First-principles data

When GeHfO$_8$Sn$_2$ (Cmm2) is calculated with GGA-PBE, the hole conductivity effective mass (directional harmonic mean) is 1.649 m0.
When CaO$_6$SrTi$_2$ (Fm$\bar{3}$m) is calculated with r2SCAN meta-GGA (remark: doubtful), the hole conductivity effective mass (directional harmonic mean) is 1.155 m0.
When CdSeTe$_3$Zn$_3$ (P3m1) (under 3 GPa) is calculated with r2SCAN+SOC, the hole conductivity effective mass (directional harmonic mean) is 0.254 m0.
When Th2N2BrCl (P21/m) (+3% biaxial strain in the (001) plane) is calculated with r2SCAN+rVV10 (remark: doubtful), the hole conductivity effective mass (directional harmonic mean) is 1.133 m0.
We ran r2SCAN meta-GGA on Al$_2$BaO$_6$Sn (R32) and found that its hole conductivity effective mass (directional harmonic mean) is 1.219 m0.
When Ag2BiO3 (Pc) is calculated with r2SCAN meta-GGA, the hole conductivity effective mass (directional harmonic mean) is 1.211 m0.
When LiCoOSe (R3m) (at 6 GPa) is calculated with DFT-LDA (remark: doubtful), the hole conductivity effective mass (directional harmonic mean) is 2.990 m0.
We ran MS2 on Ag2SiF6 (Fm-3m) (remark: doubtful) and found that its hole conductivity effective mass (directional harmonic mean) is 3.396 m0.
We ran GGA-PBEsol on ordered Sr$_{0.5}$Ba$_{0.5}$F$_2$ (P4/mmm) (remark: doubtful) and found that its hole conductivity effective mass (directional harmonic mean) is 3.146 m0.
We ran DFT-LDA on SnSi4Ge5 (I-4) and found that its hole conductivity effective mass (directional harmonic mean) is 0.142 m0, its G$_{VRH}$ is 56.78 GPa, its Young's modulus (Voigt–Reuss–Hill average) is 137.4 GPa, its elastic constant C$_{11}$ is 145.0 GPa and its elastic constant C$_{12}$ is 41.00 GPa.
We ran GGA-PBE on BiNbO$_6$Pb$_2$ (Amm2) (uniaxial strain ε = +2% along [001]) (remark: doubtful) and found that its hole conductivity effective mass (directional harmonic mean) is 0.764 m0.
When GeSi2S6 (C222) is calculated with AM05, the hole conductivity effective mass (directional harmonic mean) is 1.113 m0.
When Al$_2$Ga$_6$S$_2$Se$_3$Te$_3$ (Pm) (under 3 GPa) is calculated with r2SCAN+D3(BJ), the hole conductivity effective mass (directional harmonic mean) is 0.299 m0.
When ordered Sr$_{0.5}$Ca$_{0.5}$O (P$\bar{6}$m2) (uniaxial strain ε = +1% along [1$\bar{1}$00]) is calculated with GGA-PBE, the hole conductivity effective mass (directional harmonic mean) is 0.813 m0.
We ran mBJ on MgS$_3$Zr (P1) and found that its hole conductivity effective mass (directional harmonic mean) is 1.466 m0.
When a two-dimensional structure of Cl$_3$Ga$_4$N$_3$ (uniaxial strain ε$_{xx}$ = +2%, x ∥ shortest lattice vector) is calculated with DFT-LDA, the hole conductivity effective mass (directional harmonic mean) is 2.152 m0, the ΔE vs. the undeformed cell is 4.204 meV atom⁻¹ and the in-plane uniaxial stress (+ tensile, − compressive) is 2.643 N/m.
We ran r2SCAN meta-GGA on N$_2$OSiTi (Cc) (under 4 GPa) and found that its hole conductivity effective mass (directional harmonic mean) is 2.497 m0.
When BaCaF2Cl2 (R3m) is calculated with PBE+D3 (remark: doubtful), the hole conductivity effective mass (directional harmonic mean) is 8.001 m0.
When F$_6$NaTlZn$_2$ (Pmm2) (under 5 GPa) is calculated with GGA-PBEsol (remark: doubtful), the hole conductivity effective mass (directional harmonic mean) is 1.422 m0.
When ordered Hf$_{0.25}$Zr$_{0.75}$O$_2$ (Pmm2) (+1.6% (100) biaxial strain) is calculated with GGA-PBEsol, the hole conductivity effective mass (directional harmonic mean) is 1.210 m0, the ΔE vs. the undeformed cell is 4.662 meV atom⁻¹ and the mean in-plane stress (negative in compression) is 4.361 GPa.
We ran GGA-PBEsol on ordered Mg$_{0.5}$Zn$_{0.5}$O (Cm) (remark: doubtful) and found that its hole conductivity effective mass (directional harmonic mean) is 0.908 m0.
When fergusonite yttrium niobate is calculated with r2SCAN+rVV10, the hole conductivity effective mass (directional harmonic mean) is 1.778 m0.
When KO$_6$ScZr$_2$ (P4/mmm) is calculated with GGA-PBEsol (remark: doubtful), the hole conductivity effective mass (directional harmonic mean) is 1.217 m0.
When AlB$_5$N$_6$ (P$\bar{6}$2m) (uniaxial strain ε = -1.5% along [1$\bar{1}$00]) is calculated with DFT-LDA, the hole conductivity effective mass (directional harmonic mean) is 0.987 m0, the ΔE vs. the undeformed cell is 4.557 meV atom⁻¹ and the applied uniaxial stress (σ > 0 for tension) is -10.54 GPa.